- amorphous HfO2 with 6.7 OH/nm², reaction Hf(NMe2)4 → HfC8H24N4(H)* (in which the surface's O-H bond parts, with what it took from the surface in brackets; Hf(NMe2)4 = tetrakis(dimethylamido)hafnium) at a full inhibitor layer of acetylacetone (enol) (bound by Hacac + OH* → C5H7O2* + H2O; 3.3 per nm²), less one molecule per cell,, 1.19 nm² cell, gas at 10 Pa: transition-state theory on rev-vdW-DF2//r²SCAN+rVV10 (remark: not checked against measurements; from a constrained structure, not a true saddle; one patch of a glass that a learned potential made; the top may be a constrained point on the way into the layer; with estimated vibrations) Arrhenius activation energy for reaction from the adsorbed state (250 °C) 0.56 eV, base-10 logarithm of the unimolecular rate constant from the adsorbed state in s⁻¹ at 250 °C 3.4, base-10 logarithm of the reverse rate coefficient in s⁻¹ at 250 °C 11.4, log10 of the site-normalised forward rate (s⁻¹) at 250 °C, reverse step neglected -6.7
- amorphous Al2O3 with 7.2 OH per nm², reaction O-H* + Mo(NtBu)2(NMe2)2 → O-Mo(NtBu)2(NMe2)* + HNMe2 (Mo(NtBu)2(NMe2)2 = bis(tert-butylimido)bis(dimethylamido)molybdenum) at a full inhibitor layer of acetylacetone (enol) (bound by Hacac + OH* → C5H7O2* + H2O; 3.6 per nm²), 1.11 nm² cell, gas at 10 Pa: transition-state theory on HSE06-D3(BJ)//r²SCAN+rVV10 (remark: not checked against measurements; a surface atom is drawn up, over an unknown barrier; an unconfirmed saddle; crowded by its periodic images; one patch of a glass that a learned potential made; the slab has a lower form; with estimated vibrations) Arrhenius activation energy for reaction from the adsorbed state (250 °C) 1.80 eV, base-10 logarithm of the unimolecular rate constant from the adsorbed state in s⁻¹ at 250 °C -7.3